We ran r2SCAN on HSE06 geometries on the yttrium-nitrogen pair (Y_La–N_O) in hexagonal La2O3 [P-3m1, no. 164] (charge 0, spin 1/2, on the O site with 6 La at a mean 2.73 Å, about Cs symmetry, nucleus: O with 4 La at 2.37 to 2.45 Å, 3.16 Å from the atom with the most spin) (remark: in a test radical the isotropic part was over 25% off the all-electron value) and found that its ¹⁷O A_iso is -1.87 MHz and its ¹⁷O anisotropic hfi parameter (A∥ − a)/2 is -1.87 MHz.
We ran r2SCAN on HSE06 geometries on the phosphorus-fluorine pair (P_Si–F_O) in HfO4Si [I4_1/amd, no. 141] (charge +1, spin 1/2, about Cs symmetry, nucleus: O with 1 P at 1.54 Å and 2 Hf at 2.20 to 2.41 Å, 1.54 Å from the atom with the most spin, mean of 2 alike) (remark: this charge is never the stable one; in a test radical the isotropic part was over 25% off the all-electron value) and found that its ¹⁷O A_iso is -40.2 MHz and its ¹⁷O anisotropic hfi parameter (A∥ − a)/2 is -16.0 MHz.
When the vacancy-strontium pair (V_O–Sr_Zr) in baddeleyite (O2Zr) (charge +1, spin 1/2, on the O site with 3 Zr at a mean 2.09 Å, about C1 symmetry, nucleus: O with 3 Zr at 2.10 to 2.19 Å, 1 O at 2.24 Å and 1 Sr at 2.40 Å, 2.24 Å from the atom with the most spin) is calculated with HSE (remark: this charge is never the stable one), the ¹⁷O A_iso is -32.8 MHz, the ¹⁷O anisotropic hfi parameter (A∥ − a)/2 is -33.5 MHz, the nuclear quadrupole coupling constant of ¹⁷O is -2.50 MHz, the EFG asymmetry parameter η is 0.53, the site spin magnetisation (Voronoi-cell integration) is 0.196 electrons and the s contribution to the site's PAW-sphere spin magnetisation is 0.005 electrons.
We ran PBEsol on HSE06 geometries on the vacancy-titanium pair (V_O–Ti_Mg) in MgO (charge -1, spin 3/2, about C4v symmetry, nucleus: O with 6 Mg at 2.09 to 2.13 Å, 4.5 Å from the atom with the most spin, mean of 4 alike) (remark: not a gapped ground state in this method) and found that its ¹⁷O A_iso is 0.37 MHz, its ¹⁷O anisotropic hfi parameter (A∥ − a)/2 is 0.13 MHz, its nuclear quadrupole coupling constant of ¹⁷O is 0.08 MHz and its site spin magnetisation (Voronoi-cell integration) is -0.001 electrons.
When C on O's site next to Si on Hf's site in HfO2 [Pca21] (charge +1, spin 1/2, on the O site with 4 Hf at a mean 2.18 Å, about C1 symmetry, nucleus: O with 3 Hf at 2.07 to 2.13 Å, 2.67 Å from the atom with the most spin) is calculated with HSE (remark: the electron may be partly the host's own), the ¹⁷O A_iso is -21.1 MHz, the ¹⁷O anisotropic hfi parameter (A∥ − a)/2 is -4.93 MHz, the nuclear quadrupole coupling constant of ¹⁷O is 1.80 MHz, the EFG asymmetry parameter η is 0.57, the site spin magnetisation (Voronoi-cell integration) is 0.033 electrons and the s contribution to the site's PAW-sphere spin magnetisation is 0.002 electrons.
When rhodium substituting for aluminum (Rh_Al) in sapphire (Al2O3) (charge -1, spin 1/2, about C1 symmetry, nucleus: O with 3 Al at 1.82 to 1.98 Å and 1 Rh at 2.07 Å, 2.07 Å from the atom with the most spin) is calculated with HSE, the ¹⁷O A_iso is -13.5 MHz, the ¹⁷O anisotropic hfi parameter (A∥ − a)/2 is -2.62 MHz, the nuclear quadrupole coupling constant of ¹⁷O is 2.62 MHz, the EFG asymmetry parameter η is 0.70, the site spin magnetisation (Voronoi-cell integration) is 0.011 electrons and the s contribution to the site's PAW-sphere spin magnetisation is 0.001 electrons.
We ran HSE on iron substituting for yttrium (Fe_Y) in cubic O3Y2 [Ia-3, no. 206] (charge -2, spin 3/2, on the Y site with 6 O at a mean 2.28 Å, about C1 symmetry, nucleus: O with 4 Y at 2.22 to 2.29 Å, 3.72 Å from the atom with the most spin) and found that its ¹⁷O A_iso is 3.73 MHz, its ¹⁷O anisotropic hfi parameter (A∥ − a)/2 is 0.68 MHz, its site spin magnetisation (Voronoi-cell integration) is -0.045 electrons, its s contribution to the site's PAW-sphere spin magnetisation is -0.001 electrons and its p-orbital spin population in the atom's PAW sphere is -0.011 electrons.
When Al on Ga's site next to Be on Ga's site in beta-Ga2O3 [C2/m] (charge +1, spin 1, on the Ga site with 4 O at a mean 1.84 Å and the Ga site with 6 O at a mean 2.00 Å, about C1 symmetry, nucleus: O with 3 Ga at 1.87 to 1.98 Å, 4.65 Å from the atom with the most spin) is calculated with DD-PBE0 on HSE06 geometries, the ¹⁷O A_iso is -24.2 MHz, the ¹⁷O anisotropic hfi parameter (A∥ − a)/2 is -17.5 MHz, the nuclear quadrupole coupling constant of ¹⁷O is 1.74 MHz and the site spin magnetisation (Voronoi-cell integration) is 0.203 electrons.
We ran PBEsol on HSE06 geometries on the yttrium-lanthanum pair (Y_Hf–La_Zr) in ordered Hf0.5Zr0.5O2 [Pc, no. 7] (polar orthorhombic phase, Hf and Zr in alternate (001) planes, charge -1, spin 1/2, about C1 symmetry, nucleus: O with 1 Hf at 2.06 Å, 1 O at 2.08 Å, 1 Zr at 2.13 Å and 1 La at 2.33 Å, with the most spin) (remark: this charge is never the stable one) and found that its ¹⁷O A_iso is -35.4 MHz, its ¹⁷O anisotropic hfi parameter (A∥ − a)/2 is -69.4 MHz, its nuclear quadrupole coupling constant of ¹⁷O is -6.87 MHz and its site spin magnetisation (Voronoi-cell integration) is 0.434 electrons.
We ran r2SCAN on HSE06 geometries on the fluorine-lithium pair (F_i–Li_Zn) in GaInO4Zn [P2/m, no. 10] (Ga and Zn ordered in rows, charge -1, spin 1/2, about C1 symmetry, nucleus: O with 1 Ga at 1.86 Å and 2 Zn at 1.98 to 2.03 Å, 2.31 Å from the atom with the most spin) (remark: in a test radical the isotropic part was over 25% off the all-electron value) and found that its ¹⁷O A_iso is -62.1 MHz and its ¹⁷O anisotropic hfi parameter (A∥ − a)/2 is -38.9 MHz.
When the magnesium-copper pair (Mg_Zn–Cu_Zn) in OZn (charge 0, spin 1/2, about C1 symmetry, nucleus: O with 1 Cu at 1.89 Å and 3 Zn at 1.99 Å, 1.89 Å from the atom with the most spin) is calculated with DD-PBE0 on HSE06 geometries, the ¹⁷O A_iso is -39.1 MHz, the ¹⁷O anisotropic hfi parameter (A∥ − a)/2 is -17.8 MHz, the nuclear quadrupole coupling constant of ¹⁷O is -1.93 MHz and the site spin magnetisation (Voronoi-cell integration) is 0.101 electrons.
We ran DD-PBE0 on HSE06 geometries on cadmium substituting for germanium (Cd_Ge) in tetragonal GeO2 (charge -1, spin 1/2, about D2h symmetry, nucleus: O with 3 Ge at 1.87 to 1.90 Å, 4.46 Å from the atom with the most spin, mean of 8 alike) and found that its ¹⁷O A_iso is -1.55 MHz, its ¹⁷O anisotropic hfi parameter (A∥ − a)/2 is -2.20 MHz, its nuclear quadrupole coupling constant of ¹⁷O is 7.97 MHz and its site spin magnetisation (Voronoi-cell integration) is 0.011 electrons.